DFT results

| Formula | Space group | Case | Theory | Result | experiment |
|---|---|---|---|---|---|
| AuHgAs | Imma, No. 74 | - | r2SCAN+rVV10 | crystal density 11.65 g/cm3; atomisation energy per atom 2.51 eV atom⁻¹; total DOS at the Fermi energy 0.067 per eV per atom | - |
| FeInO2F2 | I41md, No. 109 | - | DFT-r2SCAN | crystal density 5.49 g/cm3; E_hull (compound itself excluded from the hull) 110 meV per atom; atomisation energy per atom 4.52 eV atom⁻¹ | - |
| Ba4CaGe | R-3m | - | DFT-r2SCAN | crystal density 3.25 g/cm3; atomisation energy per atom 2.50 eV atom⁻¹; total DOS at the Fermi energy 0.67 per eV per atom | - |
| KAl2SbO6 | C2/m | - | DFT-r2SCAN | crystal density 4.20 g/cm3; E_hull (compound itself excluded from the hull) 18 meV per atom; atomisation energy per atom 5.29 eV atom⁻¹ | - |
| GdSc3O6 | Pc | - | DFT-r2SCAN | crystal density 5.30 g/cm3; E_hull (compound itself excluded from the hull) 35 meV per atom; atomisation energy per atom 7.11 eV atom⁻¹ | - |
| Rh2SbTe6 | P-31m | - | DFT-r2SCAN | crystal density 7.40 g/cm3; E_hull (compound itself excluded from the hull) 37 meV per atom; atomisation energy per atom 3.32 eV atom⁻¹; total DOS at the Fermi energy 0.56 per eV per atom | - |
| Sr3Zr2O7 | I4/mmm | - | DFT-r2SCAN | crystal density 5.16 g/cm3; E_hull (compound itself excluded from the hull) 37 meV per atom; atomisation energy per atom 6.51 eV atom⁻¹ | - |
| CuGaGe2P4 | I-4, No. 82 | spin polarisation off | r2SCAN+rVV10 | crystal density 4.35 g/cm3; atomisation energy per atom 3.93 eV atom⁻¹ | - |
| Ca3YW6Si8 | P1, No. 1 | - | DFT-r2SCAN | crystal density 8.52 g/cm3; E_hull (compound itself excluded from the hull) 47 meV per atom; atomisation energy per atom 5.68 eV atom⁻¹; total DOS at the Fermi energy 0.30 per eV per atom | - |
| TiMnP | P-62m, No. 189 | - | DFT-r2SCAN | crystal density 5.76 g/cm3; E_hull (compound itself excluded from the hull) 31 meV per atom; atomisation energy per atom 4.79 eV atom⁻¹; total DOS at the Fermi energy 0.44 per eV per atom | - |
| SnIrTeSe6 | P-31c, No. 163 | - | r2SCAN+rVV10 | crystal density 6.93 g/cm3; E_hull (compound itself excluded from the hull) 4 meV per atom; atomisation energy per atom 3.61 eV atom⁻¹; total DOS at the Fermi energy 0.44 per eV per atom | - |
| SrSn2 | R-3m, No. 166 | - | r2SCAN+rVV10 | crystal density 5.41 g/cm3; E_hull (compound itself excluded from the hull) -35 meV per atom; atomisation energy per atom 3.59 eV atom⁻¹; total DOS at the Fermi energy 0.08 per eV per atom | - |
| YC3N5 | Cm, No. 8 | - | r2SCAN+rVV10 | crystal density 3.22 g/cm3; atomisation energy per atom 6.16 eV atom⁻¹ | - |
| FeTa2Te6 | C2/m, No. 12 | spin polarisation off | r2SCAN+rVV10 | crystal density 8.40 g/cm3; atomisation energy per atom 4.29 eV atom⁻¹; total DOS at the Fermi energy 0.631 per eV per atom | - |
| MgSc2S4 | Pbam | - | DFT-r2SCAN | crystal density 2.98 g/cm3; E_hull (compound itself excluded from the hull) 144 meV per atom; atomisation energy per atom 5.00 eV atom⁻¹ | - |
| ScHfSi | I4/mmm, No. 139 | - | DFT-r2SCAN | crystal density 6.97 g/cm3; E_hull (compound itself excluded from the hull) 155 meV per atom; atomisation energy per atom 5.62 eV atom⁻¹; total DOS at the Fermi energy 1.11 per eV per atom | - |
| Ca2YFe4Cu2Ge6 | I4/mmm, No. 139 | - | DFT-r2SCAN | crystal density 6.22 g/cm3; E_hull (compound itself excluded from the hull) 45 meV per atom; atomisation energy per atom 4.25 eV atom⁻¹; total DOS at the Fermi energy 0.54 per eV per atom | - |
| Co5Ir2Ga | Amm2 | - | DFT-r2SCAN | crystal density 12.79 g/cm3; E_hull (compound itself excluded from the hull) 67 meV per atom; atomisation energy per atom 5.13 eV atom⁻¹; total DOS at the Fermi energy 0.66 per eV per atom | - |
| CaIn2O2 | P-3m1, No. 164 | - | DFT-r2SCAN | crystal density 5.15 g/cm3; E_hull (compound itself excluded from the hull) 278 meV per atom; atomisation energy per atom 4.15 eV atom⁻¹; total DOS at the Fermi energy 0.24 per eV per atom | - |
| Mg2VO3 | Pmma, No. 51 | - | r2SCAN+U | crystal density 4.26 g/cm3; E_hull (compound itself excluded from the hull) 37 meV per atom | - |
| HfSiF8 | P-421m, No. 113 | - | r2SCAN+rVV10 | crystal density 3.01 g/cm3; E_hull (compound itself excluded from the hull) 159 meV per atom; atomisation energy per atom 5.46 eV atom⁻¹ | - |
| Pt3CTe | P-1, No. 2 | - | r2SCAN+rVV10 | crystal density 13.62 g/cm3; E_hull (compound itself excluded from the hull) 82 meV per atom; atomisation energy per atom 5.78 eV atom⁻¹; total DOS at the Fermi energy 0.73 per eV per atom | - |
| La2FeS4 | I-42d, No. 122 | - | r2SCAN+rVV10 | crystal density 4.77 g/cm3; E_hull (compound itself excluded from the hull) 167 meV per atom; atomisation energy per atom 5.47 eV atom⁻¹ | La2FeS4 (monoclinic superstructure): density = 4.98 g/cm³ (X-ray density, X-ray diffraction) |
| HfFe4Si2 | P42/mnm, No. 136 | spin polarisation off | DFT-r2SCAN | crystal density 8.96 g/cm3; atomisation energy per atom 5.06 eV atom⁻¹; total DOS at the Fermi energy 1.202 per eV per atom | - |
| NbInAl2 | Pmma, No. 51 | spin polarisation off | DFT-r2SCAN | crystal density 5.67 g/cm3; atomisation energy per atom 4.19 eV atom⁻¹; total DOS at the Fermi energy 0.436 per eV per atom | - |
| CaNb4Pd2 | I4/mmm, No. 139 | - | DFT-r2SCAN | crystal density 7.88 g/cm3; E_hull (compound itself excluded from the hull) 77 meV per atom; atomisation energy per atom 5.38 eV atom⁻¹; total DOS at the Fermi energy 0.84 per eV per atom | - |
| TiIn2C | Cmcm, No. 63 | - | DFT-r2SCAN | crystal density 6.56 g/cm3; E_hull (compound itself excluded from the hull) 160 meV per atom; atomisation energy per atom 4.60 eV atom⁻¹; total DOS at the Fermi energy 0.36 per eV per atom | - |
| Ba2In2SnN4 | P4/mmm, No. 123 | - | DFT-r2SCAN | crystal density 5.20 g/cm3; E_hull (compound itself excluded from the hull) 155 meV per atom; atomisation energy per atom 3.82 eV atom⁻¹; total DOS at the Fermi energy 0.50 per eV per atom | - |
| Ru2Si2O9 | P1, No. 1 | - | r2SCAN+rVV10 | crystal density 4.28 g/cm3; atomisation energy per atom 5.64 eV atom⁻¹ | - |
| IrZn2Sb | P41212, No. 92 | - | r2SCAN+rVV10 | crystal density 10.22 g/cm3; E_hull (compound itself excluded from the hull) 113 meV per atom; atomisation energy per atom 3.64 eV atom⁻¹; total DOS at the Fermi energy 0.01 per eV per atom | - |
| Nb2MoO7 | P21/c | - | r2SCAN+rVV10 | crystal density 5.63 g/cm3; E_hull (compound itself excluded from the hull) 2 meV per atom; atomisation energy per atom 6.65 eV atom⁻¹; total DOS at the Fermi energy 0.05 per eV per atom | - |
| Zn3Ga2N5 | P-3m1, No. 164 | spin polarisation off | DFT-r2SCAN | crystal density 5.02 g/cm3; atomisation energy per atom 3.56 eV atom⁻¹; total DOS at the Fermi energy 0.08 per eV per atom | - |